Computed values

Compound & Space group & Functional & DOS at EF [per eV per atom] \\
\hline
Ca3Pd8Au intermetallic & R3m, #160 & r2SCAN & 0.59 \\
lanthanum tin antimonide LaSnSb2 & C2221, #20 & r²SCAN+rVV10 & 0.53 \\
Sc2MgHf2 & R-3m & r2SCAN & 0.86 \\
TiNi5P & P4/mmm & r2SCAN & 0.49 \\
Mg3RhAu2Ga3 intermetallic & P-62m, #189 & r2SCAN & 0.33 \\
RbAgCrTe3 & P21/m & r²SCAN+rVV10 & 0.28 \\
Hf2NbFe intermetallic & P4/mmm, #123 & r2SCAN & 0.73 \\
Ti3Co2In3 intermetallic & P-62m, #189 & r2SCAN & 0.50 \\
cobalt ruthenium phosphide CoRuP & Pnma, #62 & r2SCAN & 0.51 \\
cobalt manganese telluride CoMnTe2 & P-4m2, #115 & r²SCAN+rVV10 & 0.34 \\
P5SY6 & C2/m, #12 & r2SCAN & 0.16 \\
Sr4PdAg2 intermetallic & C2/m, #12 & r2SCAN & 0.42 \\
strontium nickel iridium arsenide Sr3Ni4Ir2As6 & Immm, #71 & r2SCAN & 0.50 \\
NbRh4Al5 intermetallic & P4/mmm, #123 & r2SCAN & 0.28 \\
Ba2Pd6GaAl intermetallic & R-3m, #166 & r2SCAN & 0.090 \\
EuC2 & C2/c & r2SCAN & 0.63 \\
Sc3Pd4Cd intermetallic & R-3m, #166 & r2SCAN & 0.61 \\
strontium gallium germanide SrGa2Ge2 & P-3m1, #164 & r2SCAN & 0.14 \\
strontium rhodium arsenide Sr2Rh12As7 & P-6, #174 & r2SCAN & 0.60 \\
V2ReRu intermetallic & P4/mmm, #123 & r2SCAN & 0.84 \\
Al2CoMn2Ni2Pt & P-4m2, #115 & r2SCAN & 0.26 \\
Ca2RhPt3Ga4 intermetallic & P-4m2, #115 & r2SCAN & 0.36 \\
Ba2GaF8 & P-1 & r2SCAN & 0.61 \\
indium tin telluride InSn5Te6 & C2/m, #12 & r²SCAN+rVV10 & 0.32 \\